When In6GaSb7 (R3m, rhombohedral) is calculated with BEEF-vdW (remark: doubtful: it includes the strain energy of another functional's geometry), the formation energy is -0.09 eV atom⁻¹.
When Pb3As4 (P-43m, cubic) is calculated with DFT (r2SCAN), the formation energy is 0.14 eV atom⁻¹.
When Ga3AlPAs3 (Pmm2, orthorhombic) is calculated with r²SCAN+D3(BJ) (remark: doubtful: it includes the strain energy of another functional's geometry), the formation energy is -0.50 eV atom⁻¹.
When MoNb5N6 (P-6m2, hexagonal) is calculated with DFT (PBEsol), the formation energy is -1.14 eV atom⁻¹.
When LaIrZn (P-6m2) is calculated with DFT (LDA), the formation energy is -0.50 eV atom⁻¹.
We ran DFT (r2SCAN) on YCu4In (F-43m) and found that its formation energy is -0.31 eV atom⁻¹.
We ran hybrid DFT (HSE06) on BaCaAu2Sb2 (P-3m1, trigonal) and found that its formation energy is -0.97 eV atom⁻¹.
We ran RPA@r²SCAN on K2AlH5 (P4/mmm, tetragonal) and found that its formation energy is -0.32 eV atom⁻¹.